{"compound": "Se₄Sn₃", "space_group": "C2/m, No. 12", "system": "(110)-oriented surface, 3.8 Å film", "method": "r2SCAN", "ionization energy [eV]": 5.27}
{"compound": "AlCoNiTa", "space_group": "F-43m, No. 216", "system": "(110)-oriented surface, 4.2 Å film", "method": "r2SCAN", "work function [eV]": 4.67}
{"compound": "Th3P4-type La₃Te₄", "system": "Br_Te center, 1 in 16", "method": "AM05", "density of states within about 0.4 eV of the Fermi level [states/eV per atom]": 0.731}
{"compound": "C₆Mo₂Ti₃W", "space_group": "C2/m, No. 12", "method": "vdW-DF2", "density of states within about 0.4 eV of the Fermi level [states/eV per atom]": 0.353}
{"compound": "C₄CrTa₃", "space_group": "P4/mmm, No. 123", "method": "PBEsol", "density of states within about 0.4 eV of the Fermi level [states/eV per atom]": 0.437, "spin polarisation near the Fermi level [%]": 20.52, "largest spin moment on one atom [μB]": 1.692}
{"compound": "CaNaP", "space_group": "F-43m, No. 216", "system": "(110)-oriented surface, 19.0 Å film", "method": "HSE06", "mean distance to the nearest neighbour [Å]": 2.886, "distance between the film's outermost nuclei [Å]": 17.07, "shortest distance between two atoms [Å]": 2.796}
{"compound": "Cu₄La₃O₂P₄", "space_group": "I4/mmm, No. 139", "system": "Cu_P× center (4-fold site), 26-atom cell", "method": "PBEsol", "density of states within about 0.4 eV of the Fermi level [states/eV per atom]": 0.181}
{"compound": "LaO₃Sc", "space_group": "P2₁/m, No. 11", "system": "(001)-oriented surface, 12.8 Å film", "method": "HISS+SOC", "electron affinity [eV]": 1.30}
{"compound": "Ge₂Pd₄Si₂Zr₃", "space_group": "C2/m, No. 12", "method": "HSE06", "density of states within about 0.4 eV of the Fermi level [states/eV per atom]": 0.252}
{"compound": "C₂SbSiTi₄", "space_group": "P-6m2, No. 187", "system": "Sb_Ti× center (site 1 of 2), 32-atom cell, from the pure elements", "method": "r2SCAN", "defect formation energy [eV]": 5.44}
{"compound": "PbSnS2", "space_group": "C2/m", "system": "(010) surface, 6.2 Å film", "method": "PET-OMAD-S (machine-learned potential)", "surface energy [J/m2]": 0.54}
{"compound": "Ag₃Cu₇", "space_group": "P4/mmm, No. 123", "method": "r2SCAN", "density of states within about 0.2 eV of the Fermi level [states/eV per atom]": 0.305}
{"compound": "AlCu₂InS₄", "space_group": "Fmm2, No. 42", "method": "PBEsol", "onset of strong absorption (10 per μm) [eV]": 2.034, "reflectance at 589 nm [%]": 25.95, "refractive index at 589 nm": 2.988, "extinction coefficient at 589 nm": 0.486, "refractive index at 193 nm": 2.348, "extinction coefficient at 193 nm": 1.846}
{"compound": "AlBiLa₆", "space_group": "P4/mmm, No. 123", "system": "V_Bi× center, 32-atom cell", "method": "r2SCAN+D3(BJ)+SOC", "density of states within about 0.4 eV of the Fermi level [states/eV per atom]": 1.220}
{"compound": "N₅Nb₂V₂", "space_group": "Cm, No. 8", "method": "TASK", "density of states within about 0.4 eV of the Fermi level [states/eV per atom]": 0.366}
{"compound": "Ba2Mg6In", "space_group": "C2/m", "system": "Sr substituting for Ba, 1 in 8", "method": "r2SCAN+SOC", "density of states within about 0.4 eV of the Fermi level [states/eV per atom]": 0.560}